Calculated properties

formula; space group; system; functional; remark; result
K2SnPbF6; Pm; -; DFT (r2SCAN); -; ω_max(Γ) of the simulation cell 501.4 cm^-1
Pt2Au3; R-3m; -; MACE-MPA-0 (machine-learned potential); -; V/N 16.9 Å³ per atom
Na2AgBr3; Immm; -; r²SCAN+D4; -; calculated electronic band gap 2.74 eV
Cs2KLa3Se6; C2/m; -; DFT (r2SCAN); -; mean bond length at the Se site for 3-fold coordination 3.045 angstrom
CdZn3STe3; Amm2; -; hybrid DFT (HSE06); -; hole effective mass (harmonic mean over directions) 0.257 mₑ
AgBr3; R-3m; -; DFT (r2SCAN); without LO-TO splitting; top zone-centre optical mode 177 cm^-1
KCd2InSe4; I-42m; +3% biaxial strain in the (001) plane; hybrid DFT (HSE06); doubtful: it relaxed to a cell whose proportions differ from the given one's by over 8%; "calculated minimum direct band gap 1.472 eV; elastic strain energy 3.436 meV atom⁻¹; mean in-plane stress (negative in compression) 0.573 GPa"
InNiCu2Sn8; I4/mmm; -; r²SCAN+rVV10; -; ΔEf 0.07 eV/atom
AgNb3O8; C2/c; -; hybrid DFT (HSE06); -; lowest zone-center optical phonon frequency (negative if imaginary) 57.83 cm^-1
GeBi2STe3; R3m; -; rVV10; -; V/N 31.9 Å³ per atom
GaB4As3PSb; P1; -1.6% uniaxial strain along [100]; DFT (r2SCAN); -; "lowest zone-center optical phonon frequency (negative if imaginary) 150.8 cm^-1; orientationally averaged electronic relative permittivity εr,∞ 10.50; orientationally averaged refractive index in the long-wavelength limit 3.240"
IrCu7; Fm-3m; -; DFT (PBEsol); without LO-TO splitting; top zone-centre optical mode 271 cm^-1
Ti3Ir2Pt; P4/mmm; -; DFT (r2SCAN); -; lowest zone-center optical phonon frequency (negative if imaginary) 63.34 cm^-1
ScPd2Ga; P6_3/mmc; -; DFT (PBEsol); -; "elastic constant C33 194.7 GPa; elastic constant C44 30.45 GPa; Poisson's ratio from the Hill-averaged bulk and shear moduli 0.375; longitudinal sound velocity vl (polycrystalline) 4.784 km s⁻¹; vt (polycrystal) 2.140 km s⁻¹; ΘD (elastic) 281.6 K"
CaCdGe; P4/nmm; -; HSEsol; -; density of electronic states g(E) within roughly 0.2 eV on either side of the Fermi level 0.144 states/eV per atom
Sr3YO; Pm-3m; -; DFT (r2SCAN); -; lowest zone-center optical phonon frequency (negative if imaginary) -50.61 cm^-1
Cu2Ga2SeTe3; C2; -1.2% biaxial strain in the (001) plane; hybrid DFT (HSE06); -; V/N 25.9 Å³ per atom
Y2RuZn; P4/mmm; -; DFT (PBEsol); doubtful; average electron speed at the Fermi level 4.596 10⁵ m/s
β-PbO2; -; +2.4% biaxial strain parallel to (100), zero out-of-plane strain; DFT (PBEsol); -; "elastic strain energy 14.50 meV atom⁻¹; mean in-plane stress (negative in compression) 6.835 GPa"
WPtCd; P4/nmm; biaxially strained by +1.5% in the (001) plane; MACE-MPA-0 (machine-learned potential); without LO-TO splitting; top zone-centre optical mode 149 cm^-1
NaErSe2; R-3m; -; DFT (r2SCAN); without LO-TO splitting; top zone-centre optical mode 187 cm^-1
LaO; Fm-3m; -; optPBE-vdW; doubtful; density of electronic states g(E) within roughly 0.4 eV on either side of the Fermi level 0.467 states/eV per atom
YSH; P63/mmc; +2% biaxial strain in the (11-20) plane; hybrid DFT (HSE06); -; calculated electronic band gap 2.86 eV
Cd2HgSSe2; P3m1; -; HSE03; -; "calculated minimum direct band gap 0.691 eV; hole effective mass (harmonic mean over directions) 0.179 mₑ"
YAu2Si2; I4/mmm; -; MS2; -; density of electronic states g(E) within roughly 0.2 eV on either side of the Fermi level 0.227 states/eV per atom
Ca2Rh6GaSnGe2; P-6m2; -; DFT (r2SCAN); doubtful: the cell and its end members may not have kept one structure; enthalpy of mixing ΔH_mix from the P-6m2 end members CaRh3GaGe and CaRh3SnGe 7.555 meV atom⁻¹
YNiSi2; Amm2; -; DFT (LDA); doubtful: it includes the strain energy of another functional's geometry; ΔEf -0.46 eV/atom
KN3; R-3m; -; DFT (PBEsol); -; electron effective mass m* 1.09 mₑ
In6PSb3As2; C2; -; MS-B86bl; -; calculated electronic band gap 0.00 eV
PbFCl-type LaSeF; -; -; DFT (PBEsol); -; electron effective mass m* 0.43 mₑ
BeZnPb2P2As2; P1; -; hybrid DFT (HSE06); -; calculated electronic band gap 0.50 eV
Ba2CaZn3O3S3; R3; biaxially strained by -3% in the (0001) plane; MACE-MPA-0 (machine-learned potential); -; "elastic strain energy 13.07 meV atom⁻¹; mean in-plane stress (negative in compression) -3.499 GPa"